| formula | system | method | remark | Bader charge on the reacting Ru atom in the transition state [e] | Bader charge on the reacting C atom in the transition state [e] | Bader charge on the reacting H atom in the transition state [e] |
|---|---|---|---|---|---|---|
| bare ruthenium(0001) | reaction Ru(tmm)(CO)3 → C7H5O3Ru* + H* (by C-H scission; Ru(tmm)(CO)3 = tricarbonyl(trimethylenemethane)ruthenium) at a full inhibitor layer of pivalic acid (bound by tBuCOOH → C5H9O2* + ½ H2; 3.8 per nm²), less one molecule per cell,, 1.57 nm² supercell | r2SCAN+rVV10 | the inhibitors move aside, over an unknown barrier | 0.11 | -0.36 | -0.03 |